Calculated properties

* TiCoCu2 (Pmmn), (201) surface: r2SCAN meta-GGA specific surface energy 2.01 J/m2
* (110) Hf4ReOs3 surface (Im-3m): r2SCAN meta-GGA specific surface energy 2.92 J/m2
* thallous tungstate (Tl2WO4) (C2/m), (40-1) slab: r2SCAN+rVV10 specific surface energy 0.25 J/m2
* (221) Zr2N surface (P42/mnm): r2SCAN meta-GGA specific surface energy 2.23 J/m2
* Nb5Ge3C (P63/mcm), (11-20) surface: r2SCAN+rVV10 specific surface energy 2.39 J/m2
* (100) LaRhGe3 surface (Pm-3n): r2SCAN meta-GGA specific surface energy 0.82 J/m2
* CuAl2PN4 (I-4), (213) surface: r2SCAN meta-GGA (remark: may be polar) specific surface energy 2.48 J/m2
* (001) Zr5Ge3Te surface (Cmcm): r2SCAN meta-GGA specific surface energy 1.40 J/m2
* (100) Al2TeSe2 surface (Cc): r2SCAN+rVV10 (remark: may be polar) specific surface energy 0.58 J/m2
* CdSe3I2 (P-3), (2-1-12) surface: r2SCAN meta-GGA (remark: perhaps lowered by a distortion) specific surface energy 0.09 J/m2
* (010) Ba2AgInTe3 surface (Cmce): r2SCAN+rVV10 specific surface energy 0.33 J/m2
* (11-20) Au4Hf3O8 surface (R-3m): r2SCAN meta-GGA specific surface energy 0.80 J/m2